We ran rev-vdW-DF2 on the band of the Mo-O stretch of O bonded to C and three Mo (the higher in wavenumber of 2 such; one mode per cell) at the reacting site before the step OMe* → H2C=O* + H* (earlier: OMe is adsorbed alone) on clean Mo(110) surface (in-plane cell area of 1.1 nm²) (remark: such values missed their lab check in r2SCAN+rVV10) and found that its harmonic wavenumber is 380 cm-1.
We ran r2SCAN+rVV10 on the band of the umbrella of CH3 bonded to O (3 modes per cell) at the reacting site after the step Si-H* + Hf(OMe)4 → Si-Hf(OMe)3* + MeOH on dimerized Si(100) slab (2×1 reconstruction, one terminal H per dimer atom) (in-plane cell area of 1.2 nm²) (remark: the product may have lower forms) and found that its harmonic wavenumber (intensity-weighted mean) is 1471 cm-1 and its harmonic wavenumber with D in place of H is 1104 cm-1.
When the band of the antisymmetric Hf-O stretch of O bonded to four Hf (mixed with the Hf-O stretch of OH bonded to two Hf; one mode per cell) at the reacting site after the step O-HfCl3* + H2O → O-HfCl2(OH)* + HCl (earlier: HfCl4 binds at O-H and loses Cl as HCl) on hydroxylated monoclinic HfO2(-111), with 2.3 terminal OH and 2.3 bridging OH per nm² (1.3 nm² cell) is calculated with PBEsol (remark: such values missed their lab check in r2SCAN+rVV10; the product may have lower forms; less sure, as it couples to atoms that were held), the harmonic wavenumber is 505 cm-1.
We ran PBEsol on the band of the rock of CH3 bonded to Al (the 2nd highest in wavenumber of 4 such; one mode per cell) at the reacting site before the step AlMe2* → AlMe* + Me* (earlier: AlMe3 monomer dissociates at its bond to Me) on bare surface of amorphous InGaZnO$_4$ (in-plane cell area of 1.2 nm²) (remark: such values missed their lab check in r2SCAN+rVV10; one small patch, and a learned potential made the glass) and found that its harmonic wavenumber is 659 cm-1.
When the band of the Si-O stretch of OH bonded to Si (mixed with the bend of OH bonded to Si; motion of the slab's own bonds; the higher in wavenumber of 2 such; one mode per cell) at the reacting site after the step O-SiMe3* + MoO2Cl2 → O-MoO2Cl* + SiMe3Cl (earlier: SiMe3(NMe2) binds at O-H and loses NMe2 as HNMe2) on α-cristobalite SiO$_2$(101) with a single-silanol density of 4.9 nm⁻² (in-plane cell area of 1.6 nm²) is calculated with PBEsol (remark: such values missed their lab check in r2SCAN+rVV10; the product may have lower forms), the harmonic wavenumber is 971 cm-1.
We ran PBEsol at r2SCAN's lattice on a Zr-on-La substitution complexed with an Al-on-La substitution (ZrLa–AlLa) in hexagonal lanthanum oxide (P$\bar{3}$m1, no. 164) (charge -1, C1 symmetry, local vibrational mode: the 2nd highest of 4 found about its light atoms) (remark: its lab check passed, but had no case like this) and found that its harmonic wavenumber is 657 cm-1.
When the band of the twist of NH2 bonded to Hf and Si (mixed with the rock of NH2 bonded to Hf and Si; Si-N stretch of NH2 bonded to Si; the 2nd highest in wavenumber of 3 such; one mode per cell) at the reacting site after the step N-H* + HfBr4 → N-HfBr3* + HBr on β-Si$_3$N$_4$(0001) functionalized with NH$_2$ at 6.0/nm² and NH at 6.0/nm² (in-plane cell area of 1.5 nm²) is calculated with r2SCAN+rVV10 (remark: such values missed their lab check in r2SCAN+rVV10; the product may have lower forms), the harmonic wavenumber is 878 cm-1.
When a N-on-As substitution complexed with a Be-on-Ga substitution (NAs–BeGa) in ZB gallium arsenide (charge -1, C3v symmetry, local vibrational mode: the highest of 4, shared by the defect's N and Be) is calculated with PBEsol at r2SCAN's lattice, the harmonic wavenumber (64-site cell, one k-point) is 564 cm-1.
We ran rev-vdW-DF2 on the band of the twist of CH2 bonded to C and Ir (mixed with the wag of CH2 bonded to C and Ir; wag of CH2 bonded to two C; one mode per cell) at the reacting site after the step Ru(EtCp)2 → C14H17Ru* + H* (Ru(EtCp)2 dissociates at a C-H bond of an ethyl's CH3) on clean Ir(111) surface (in-plane cell area of 1.0 nm²) (remark: such values missed their lab check in r2SCAN+rVV10; the product may have lower forms) and found that its harmonic wavenumber is 1096 cm-1.
We ran HSE06 at r2SCAN's lattice on the In vacancy complexed with a Si-on-In substitution (VIn–SiIn) in cubic indium phosphide (F$\bar{4}$3m, no. 216) (charge -1, C1 symmetry, local vibrational mode: the highest of 7, mainly a stretch of P-Si) and found that its harmonic wavenumber (64-site cell, one k-point) is 456 cm-1.
We ran RPBE at r2SCAN's lattice on an interstitial H atom complexed with a Ca-on-Al substitution (H$_{\mathrm{i}}$–Ca$_{\mathrm{Al}}$) in w-aluminum nitride (charge +1, C1 symmetry, local vibrational mode: the highest of 3, mainly a stretch of N-H) and found that its harmonic wavenumber is 3237 cm-1.
We ran r2SCAN+rVV10 on the band of the symmetric C-H stretch of CH3 bonded to Si (3 modes per cell) at the reacting site after the step S-H* + SiMe3(NMe2) → S-SiMe3* + HNMe2 on sphalerite-type ZnS(110) with a 2:1 mix of molecular and dissociated (SH + H) H$_2$S, totaling one molecule per surface Zn (in-plane cell area of 1.2 nm²) (remark: the product may have lower forms) and found that its harmonic wavenumber (intensity-weighted mean) is 3012 cm-1, its anharmonic wavenumber (Morse estimate) is 2885 cm-1 and its harmonic wavenumber with D in place of H is 2164 cm-1.
We ran HSE06 at r2SCAN's lattice on B on Ga's site next to a vacancy of N in wurtzite GaN (P63mc) (charge +1, C3v symmetry, local vibrational mode: the highest of 5, 2-fold degenerate) and found that its harmonic wavenumber is 948 cm-1.
When a vacancy of W next to interstitial H in 2H-WS2 (P63/mmc) (2H polytype, at the measured lattice, charge 0, Cs symmetry, local vibrational mode: the 3rd highest of 3, a bend or wag of H across its bond to S) is calculated with HSE06, the harmonic wavenumber is 682 cm-1.
We ran HSE06 on a C-on-B substitution complexed with an Al-on-B substitution (CB–AlB) in h-boron nitride (at the measured lattice, charge -1, C1 symmetry, local vibrational mode: the only one) (remark: the defect's name may not fit its relaxed structure; may lie within the host's longitudinal optical band) and found that its harmonic wavenumber is 1591 cm-1.
We ran r2SCAN on a native C interstitial complexed with a substitutional B impurity (C$_{\mathrm{i}}$–B$_{\mathrm{C}}$) in C (carbon) (Fd$\bar{3}$m, no. 227) (charge 0, C1 but nearly Cs symmetry, local vibrational mode: the highest of 2, mainly a stretch of C-C) and found that its harmonic wavenumber is 2099 cm-1, its harmonic wavenumber (¹³C in place of ¹²C at the defect's C) is 2053 cm-1 and its harmonic wavenumber (¹³C in place of ¹²C at a C 1.25 Å from the defect's C) is 2070 cm-1.